compound & space group & case & method & remark & result & lab value \\
\hline
Sc3S4 & Cmmm & P substituting for S (4-fold site), 12.5% P & LAK & - & density of states within about 0.4 eV of the Fermi energy 0.183 states/eV per atom & - \\
half-Heusler ZrNiGe & - & - & PBEsol & - & atomic volume 16.4 A^3/atom & - \\
Au6Ag5Ge & C2/m & - & MACE-MPA-0 (machine-learned potential) & - & lowest optical phonon frequency at Γ (imaginary shown as negative) 31.80 cm^-1 & - \\
RuZn6 & Fm-3m & In substituting for Zn, 1 in 24 & r2SCAN & - & cell parameter a 7.517 angstrom; mean distance between the dopant and its 10 nearest neighbours 2.740 angstrom; per-atom volume change ΔV/V0 1.947 % & - \\
Sc4P2SeS & C2/c, no. 15 & - & PET-OMAD-S (machine-learned potential) & - & formation energy from the elements -1.78 eV per atom & - \\
Cr23C6 & Fm-3m & W substituting for Cr (12-fold site), 1 in 23 & r2SCAN & - & density of states within about 0.4 eV of the Fermi energy 0.790 states/eV per atom & - \\
FeCoGaSi (110) surface & F-43m, no. 216 & 5.9 Å thick & r2SCAN & doubtful: the cells may be in different spin or electronic states, so their differences needn't come from the stated change & density of states within about 0.2 eV of the Fermi energy 0.704 states/eV per atom & - \\
KGdS2 (11-20) surface & R-3m, no. 166 & 6.1 Å thick & r2SCAN & - & electron affinity (EA) 2.49 eV & - \\
LaZn2GaGe & Imm2, no. 44 & - & r2SCAN & - & density of states within about 0.2 eV of the Fermi energy 0.262 states/eV per atom & - \\
ZrNbMo2Cr4C4 & I4mm, no. 107 & - & HISS & - & atomic volume 11.2 A^3/atom & - \\
TiCo2NiSi2 & P21/m & - & r2SCAN & - & cell parameter a 5.620 angstrom; unit cell dimension b 3.624 angstrom; unit-cell parameter c 6.913 angstrom & - \\
NpSeO5 & - & sheet & PBEsol+U & - & largest atomic spin magnetic moment 0.762 Bohr magnetons & - \\
CsFeGaF6 (11-20) surface & P312, no. 149 & 10.8 Å thick & HSE06 & - & ionization energy 5.93 eV & - \\
Pt8PdCu2 & C2/m, no. 12 & - & r2SCAN+rVV10 & - & atomic volume 14.4 A^3/atom & - \\
CaZnIn (10-10) surface & P-62m, no. 189 & 12.6 Å thick & r2SCAN & - & density of states within about 0.2 eV of the Fermi energy 0.493 states/eV per atom & - \\
Sn3Te (110) surface & P4/mmm, no. 123 & 6.1 Å thick & r2SCAN & - & mean nearest-neighbor separation 2.956 angstrom; slab thickness between the outermost nuclei 3.882 angstrom; minimum nearest-neighbour distance 2.913 angstrom & - \\
Ti2GaN & R3m & (11-20) surface, 5.9 Å film & HISS & - & electron work function 3.30 eV & - \\
ScVAu4 & P4/mmm, no. 123 & - & PBEsol & - & bulk modulus B0 156 GPa & - \\
Ca2RuZn6 (0001) surface & P-3m1, no. 164 & 17.4 Å thick & r2SCAN+SOC & - & electron work function 3.78 eV & - \\
Y4Sb3S & Cmmm, no. 65 & - & PBEsol & - & density of states within about 0.4 eV of the Fermi energy 0.280 states/eV per atom & - \\
lithium scandium tetrafluoride & I4_1/a, no. 88 & Br_F, 1 of 16 replaced & r2SCAN & - & cell parameter a 5.089 angstrom; unit-cell parameter c 10.37 angstrom; ⟨dNN⟩ at the dopant site 2.446 angstrom; per-atom volume change ΔV/V0 8.014 % & - \\
Mg2Sc6CO & Fm-3m & Zn substituting for Mg, 1 in 6 & r2SCAN & - & cell parameter a 9.055 angstrom; mean distance between the dopant and its 12 nearest neighbours 3.158 angstrom; per-atom volume change ΔV/V0 -1.423 % & - \\
SrPdP & Amm2, no. 38 & - & MACE-MPA-0 (machine-learned potential) & - & Debye characteristic temperature from elastic data 293.8 K & - \\
Y2Ir4GeSi3 & P-4m2, no. 115 & neutral Ge_Ir (site 2 of 3), simulation box of 30 atoms & r2SCAN & - & average nearest-neighbor outward relaxation at the defect site 0.077 angstrom; greatest distance moved by any host atom 0.078 angstrom & - \\
CaMg3Cu3 (0001) surface & P6_3/m, no. 176 & 6.3 Å thick & PBEsol & - & surface energy per unit area 1.01 J m⁻² & - \\
neptunyl(VI) fluoride & R-3m, no. 166 & 2D slab, 1 monolayer & mBEEF & - & net magnetic moment μ 0.20 μB/atom & - \\
YPt2Cu & P4/mmm & neutral H interstitial, 32-atom cell, from the pure elements & vdW-DF3-opt2 & doubtful: it includes the strain energy of another functional's geometry & formation enthalpy 0.57 eV & - \\
Ba3Mo2O9 & R-3c, no. 167 & - & r2SCAN & - & hole effective mass mh* harmonically averaged over directions 5.652 mₑ & - \\
CaTa2O6 & C2/m & (010) surface, 3.8 Å film & HSE06 & - & calculated band gap Eg 5.01 eV & bulk CaTa2O6 (phase not stated): band gap 4.0 eV \\
Au3Ag2In3 & P6_3/mcm, no. 193 & Zn_Ag, 1 of 8 replaced & BEEF-vdW & doubtful: it includes the strain energy of another functional's geometry & energy of substitution 0.02 eV & - \\
Ba2IrCu & R3m, no. 160 & - & r2SCAN & - & density of states within about 0.4 eV of the Fermi energy 0.648 states/eV per atom & - \\
tellurium (0001) surface & P3_121, no. 152 & 9.9 Å thick & r2SCAN & - & mean nearest-neighbor separation 2.773 angstrom; slab thickness between the outermost nuclei 7.019 angstrom; minimum nearest-neighbour distance 2.682 angstrom & - \\